Computed values

compound  symmetry  case  functional  remark  result
2H-AlN  -  vanadium-for-Al substitution, total magnetization (μB): 1 for q = +1, 2 for q = 0  DD-r2SCAN + one-dimensional multiphonon theory with HSE06 coupling  other routes probably dominate; depends on where the coupling is taken; such values missed their lab check badly, and real capture can be far faster  direct multiphonon capture cross-section at 300 K (hole capture at charge 0) 9.8e-23 cm²
monoclinic HfO2  P21/c  interstitial Fe, net spin 2 μB at charge 0 and 1 μB at charge -1  r2SCAN + one-dimensional multiphonon theory with HSE06 coupling  such values missed their lab check badly, and real capture can be far faster  direct multiphonon capture cross-section at 300 K (electron capture at charge 0) 9.6e-17 cm²
HfZrO$_4$  Pc  $\mathrm{La_{Hf}}$ defect, total magnetization (μB): 1 for q = 0, 0 for q = -1  DD-r2SCAN + one-dimensional multiphonon theory with HSE06 coupling  the same atoms are lower as another defect; the host also self-traps holes; from an extrapolated curve; near or past the s-wave limit, so it only shows fast capture; such values missed their lab check badly, and real capture can be far faster  direct multiphonon capture cross-section at 300 K (hole capture at charge -1) 4.8e-13 cm²
zinc-blende InP  -  $\mathrm{Rh_{In}}$ defect, total magnetization (μB): 2 for q = 0, 3 for q = -1  HSE06 + one-dimensional multiphonon theory  the spin is unsure; from an extrapolated curve; other routes probably dominate; such values missed their lab check badly, and real capture can be far faster  direct multiphonon capture cross-section at 300 K (hole capture at charge -1) 7.6e-20 cm²; direct multiphonon capture cross-section at 150 K (hole capture at charge -1) 4.6e-22 cm²; direct multiphonon capture cross-section at 450 K (hole capture at charge -1) 2e-18 cm²; direct multiphonon capture coefficient at 300 K (hole capture at charge -1) 1.1e-12 cm³/s; activation energy of the capture cross-section near 300 K (hole capture at charge -1) 0.21 eV
A-type La$_2$O$_3$  -  vanadium-for-La substitution, total magnetization (μB): 1 for q = +1, 2 for q = 0  HISS + one-dimensional multiphonon theory with HSE06 coupling  the host also self-traps holes; from an extrapolated curve; such values missed their lab check badly, and real capture can be far faster  direct multiphonon capture cross-section at 300 K (hole capture at charge 0) 3.3e-20 cm²
BN  F-43m  Cr on B's site, net spin 4 μB at charge -1 and 5 μB at charge -2  HISS + one-dimensional multiphonon theory with HSE06 coupling  such values missed their lab check badly, and real capture can be far faster  direct multiphonon capture cross-section at 300 K (electron capture at charge -1) 8.2e-18 cm²
m-ZrO$_2$  -  $\mathrm{C_{i}}$ defect, total magnetization (μB): 1 for q = +1, 0 for q = 0  r2SCAN + one-dimensional multiphonon theory with HSE06 coupling  one charge is never the lowest (negative U); near or past the s-wave limit, so it only shows fast capture; such values missed their lab check badly, and real capture can be far faster  direct multiphonon capture cross-section at 300 K (electron capture at charge +1) 2.4e-14 cm²
α-quartz SiO$_2$  P3$_2$21  $\mathrm{B_{i}}$ defect, overall spin moment 1 μB when the defect charge is +2, 0 μB when it is +1, metastable arrangement when it is +1  HSE06 + one-dimensional multiphonon theory  one charge is never the lowest (negative U); one vibration describes it poorly; the repulsion is overstated; such values missed their lab check badly, and real capture can be far faster  direct multiphonon capture cross-section at 300 K (hole capture at charge +1) 1e-24 cm²; direct multiphonon capture cross-section at 450 K (hole capture at charge +1) 2.3e-23 cm²; direct multiphonon capture coefficient at 300 K (hole capture at charge +1) 5.8e-18 cm³/s
α-GaN  -  $\mathrm{Li_{Ga}}$-$\mathrm{F_{i}}$ pair, total magnetization (μB): 1 for q = 0, 0 for q = -1  r2SCAN + one-dimensional multiphonon theory with HSE06 coupling  the same atoms are lower as another defect; from an extrapolated curve; near or past the s-wave limit, so it only shows fast capture; such values missed their lab check badly, and real capture can be far faster  direct multiphonon capture cross-section at 300 K (hole capture at charge -1) 2.6e-13 cm²
rutile TiO2  P42/mnm  Tc on Ti's site, net spin 0 μB at charge +3 and 1 μB at charge +2  HISS + one-dimensional multiphonon theory with HSE06 coupling  depends on the cell's size; other routes probably dominate; such values missed their lab check badly, and real capture can be far faster  direct multiphonon capture cross-section at 300 K (electron capture at charge +3) 1.1e-23 cm²
bixbyite In$_2$O$_3$  -  $\mathrm{Mn_{In}}$ defect, In site surrounded by 6 O atoms averaging 2.19 Å away, m$_{tot}$(q = +1) = 3 μB, m$_{tot}$(q = 0) = 4 μB, q = +1 not in its ground-state configuration  HISS + one-dimensional multiphonon theory with HSE06 coupling  from an extrapolated curve; other routes probably dominate; depends on where the coupling is taken; such values missed their lab check badly, and real capture can be far faster  direct multiphonon capture cross-section at 300 K (electron capture at charge +1) 1.3e-17 cm²
wurtzite ZnO  -  $\mathrm{F_{O}}$-$\mathrm{V_{Zn}}$ pair, total magnetization (μB): 1 for q = 0, 0 for q = -1  HISS + one-dimensional multiphonon theory with HSE06 coupling  such values missed their lab check badly, and real capture can be far faster  direct multiphonon capture cross-section at 300 K (electron capture at charge 0) 2.2e-19 cm²
α-Al2O3  R-3c  Si on Al's site next to interstitial H, net spin 1 μB at charge +1 and 0 μB at charge 0, in a metastable form at charge +1  HSE06 + one-dimensional multiphonon theory  one charge is never the lowest (negative U); such values missed their lab check badly, and real capture can be far faster  direct multiphonon capture cross-section at 300 K (hole capture at charge 0) 2.8e-19 cm²; direct multiphonon capture cross-section at 150 K (hole capture at charge 0) 2.7e-19 cm²; direct multiphonon capture cross-section at 450 K (hole capture at charge 0) 5.2e-19 cm²; direct multiphonon capture coefficient at 300 K (hole capture at charge 0) 2.2e-12 cm³/s; activation energy of the capture cross-section near 300 K (hole capture at charge 0) 0.02 eV
4H-SiC  -  $\mathrm{N_{C}}$-$\mathrm{V_{C}}$ pair, hexagonal and quasi-cubic C sites, net spin 0 μB at charge +1 and 1 μB at charge 0, metastable configuration at charge +1  HSE06 + one-dimensional multiphonon theory  from an extrapolated curve; other routes probably dominate; such values missed their lab check badly, and real capture can be far faster  direct multiphonon capture cross-section at 300 K (electron capture at charge +1) 5.5e-19 cm²; direct multiphonon capture cross-section at 150 K (electron capture at charge +1) 4e-19 cm²; direct multiphonon capture cross-section at 450 K (electron capture at charge +1) 1.1e-18 cm²; direct multiphonon capture coefficient at 300 K (electron capture at charge +1) 1.1e-11 cm³/s; activation energy of the capture cross-section near 300 K (electron capture at charge +1) 0.03 eV
cubic Y$_2$O$_3$  -  $\mathrm{Zn_{Y}}$ defect, yttrium site having 6 oxygen neighbours, mean distance 2.28 Å, excess of spin-up over spin-down worth 1 μB at charge -2 and 0 μB at charge -3  DD-r2SCAN + one-dimensional multiphonon theory with HSE06 coupling  it has rearranged away from the named sites; one charge is never the lowest (negative U); such values missed their lab check badly, and real capture can be far faster  direct multiphonon capture cross-section at 300 K (electron capture at charge -2) 1.7e-18 cm²
monoclinic Ga$_2$O$_3$  -  $\mathrm{S_{O}}$-$\mathrm{V_{Ga}}$ pair, Ga site with 4 O at avg. 1.84 Å and O site with 4 Ga at avg. 2.01 Å, spin moment 1 μB for charge +2 and 0 μB for charge +1, metastable state at charges +2 and +1  DD-r2SCAN + one-dimensional multiphonon theory with HSE06 coupling  it has rearranged away from the named sites; one charge is never the lowest (negative U); the same atoms are lower as another defect; the host also self-traps holes; from an extrapolated curve; the repulsion is overstated; such values missed their lab check badly, and real capture can be far faster  direct multiphonon capture cross-section at 300 K (hole capture at charge +1) 7.1e-24 cm²